Computed values

r2SCAN gives CaZnO₂ (No. 160) (remark: doubtful: it includes the strain energy of another functional's geometry) a ΔEf of -2.23 eV atom⁻¹.
LDA gives CdTaVO₆ (No. 2) a ΔEf of -2.58 eV atom⁻¹.
SevenNet-0 (machine-learned potential) predicts that Ru₂CoCuAl₂ (No. 123) has a ΔEf of -0.29 eV atom⁻¹.
LAK predicts that W₆PtAl (No. 200) (remark: doubtful: it includes the strain energy of another functional's geometry) has a ΔEf of 0.00 eV atom⁻¹.
PBEsol gives Pd₆Ge₂Si (No. 189) (P-62m order with 42% unlike pairs) (remark: doubtful: it includes the strain energy of another functional's geometry) a ΔEf of -0.59 eV atom⁻¹.
rev-vdW-DF2 predicts that Ni₂P₂S₃Se₃ (No. 146) has a ΔEf of -0.23 eV atom⁻¹.
PBE predicts that HfTiVN3 (I4mm) (remark: doubtful: it includes the strain energy of another functional's geometry) has a ΔEf of -1.45 eV atom⁻¹.
PBE gives InGaO₃ (No. 62) (remark: doubtful: it includes the strain energy of another functional's geometry) a ΔEf of -1.70 eV atom⁻¹.
PBE predicts that AgIn₃ (No. 65) (remark: doubtful: it includes the strain energy of another functional's geometry) has a ΔEf of 0.06 eV atom⁻¹.
PET-OMat-S (machine-learned potential) gives NbCo₂Mo (No. 99) a ΔEf of 0.06 eV atom⁻¹.
SevenNet-0 (machine-learned potential) gives CoMnNi (No. 156) a ΔEf of 0.11 eV atom⁻¹.
LDA gives SiSn (No. 187) a ΔEf of 0.13 eV atom⁻¹.
PBEsol gives CrVHfN₃ (No. 107) (remark: doubtful) a ΔEf of -1.22 eV atom⁻¹.
PBE predicts that Ba₂TiNbO₆ (No. 123) has a ΔEf of -2.98 eV atom⁻¹.
PBEsol gives Cs₄HfZrI₁₂ (No. 166) a ΔEf of -1.47 eV atom⁻¹.
r2SCAN predicts that RhCo (No. 227) (remark: doubtful: it includes the strain energy of another functional's geometry) has a ΔEf of 0.07 eV atom⁻¹.
PBE+U predicts that PbCoF₅ (No. 14) has a ΔEf of -2.43 eV atom⁻¹.
PBEsol gives NaLiTaNbO6 (R3) a ΔEf of -2.68 eV atom⁻¹.
WC gives Ge₂Bi₂STe₄ (No. 8) (remark: doubtful: it includes the strain energy of another functional's geometry) a ΔEf of -0.09 eV atom⁻¹.
SevenNet-0 (machine-learned potential) gives CdGeSe2 (I4/mcm) (remark: doubtful: it includes the strain energy of another functional's geometry) a ΔEf of -0.11 eV atom⁻¹.
PBE+D3(BJ) gives V₂PAsS₆ (No. 8) a ΔEf of -0.57 eV atom⁻¹.
MACE-MPA-0 (machine-learned potential) gives InGa₃Al₂P₆ (No. 156) a ΔEf of -0.44 eV atom⁻¹.
PBE predicts that Mg₆SnZnSe₈ (No. 12) has a ΔEf of -1.00 eV atom⁻¹.
LDA gives In₂GaSb₃ (No. 119) a ΔEf of -0.08 eV atom⁻¹.
r2SCAN predicts that Ge₂SSe (No. 166) has a ΔEf of -0.15 eV atom⁻¹.
PBE+D3(BJ) gives AlB3As4 (C2/m) a ΔEf of 0.23 eV atom⁻¹.
PBEsol gives Co₃Pd (No. 187) a ΔEf of 0.08 eV atom⁻¹.
PBEsol+SOC predicts that TlP (No. 221) has a ΔEf of 0.55 eV atom⁻¹.
PBEsol gives luzonite-type Ga3InP4 (P-43m) a ΔEf of -0.33 eV atom⁻¹.
PBE predicts that Mn4GaAlC2 (P-6m2) (remark: doubtful: it includes the strain energy of another functional's geometry) has a ΔEf of -0.20 eV atom⁻¹.
PBE predicts that Ca₅Fe₂Sb₆ (No. 55) has a ΔEf of -0.57 eV atom⁻¹.
PBE predicts that Pb2LaTaO6 (C2/m) has a ΔEf of -2.28 eV atom⁻¹.